Simulation summary

| Compound | Space group | System | Theory | Result |
|---|---|---|---|---|
| SrCuP | P63/mmc | - | GGA-PBEsol | electronic DOS in a window of about ±0.4 eV centered on the Fermi energy 0.162 states/eV per atom |
| CaGeSi | Cm, no. 8 | Ga_Si center, site fraction 1/12 | GGA-PBE | electronic DOS in a window of about ±0.4 eV centered on the Fermi energy 0.170 states/eV per atom |
| MnAl6 | Cmcm | - | GGA-PBE | electronic DOS in a window of about ±0.4 eV centered on the Fermi energy 0.331 states/eV per atom |
| Ni6FeSb | P4/mmm, no. 123 | Sb_Fe⁰ center, 32-atom host supercell | GGA-PBEsol | electronic DOS in a window of about ±0.4 eV centered on the Fermi energy 0.804 states/eV per atom; spin polarisation near the Fermi level -32.71 %; cell spin magnetic moment 15.02 Bohr magnetons; highest spin moment of any atom 2.971 Bohr magnetons |
| ordered HfSe0.5Te1.5 | P3m1, no. 156 | As_Te center (site 3 of 3), site fraction 1/12 | r²SCAN+rVV10 | electronic DOS in a window of about ±0.4 eV centered on the Fermi energy 0.249 states/eV per atom |
| PbSiGe2 | P-4m2, no. 115 | - | rSCAN | electronic DOS in a window of about ±0.4 eV centered on the Fermi energy 0.082 states/eV per atom |
| Nb2Ti2CN3 | I4/mmm, no. 139 | P_N center (next to 2 Nb and 4 Ti), site fraction 1/12 | LAK | electronic DOS in a window of about ±0.4 eV centered on the Fermi energy 0.408 states/eV per atom |
| tetragonal SnO | - | - | optB88-vdW | electronic DOS in a window of about ±0.4 eV centered on the Fermi energy 0.033 states/eV per atom |